Calculated properties

Formula	Case	Method	Ionisation energy [eV]
3R-indium(II) selenide	isolated sheet, 3 layers	rev-vdW-DF2	5.65